Simulation summary

Mg₂CdZnS₄ [P3m1] / SCAN+rVV10 / m_h* (harmonic average over directions): 0.595 m0
cinnabar (HgS) [P3221], at 1.5 GPa / LDA / m_h* (harmonic average over directions): 0.439 m0
Ag₂CuPS₄ [Ama2] / r2SCAN / relative energy vs. I-4 ordering: 13.23 meV per atom
NaCrSe₂ [P-3m1] / r2SCAN / calculated band-gap energy: 1.06 eV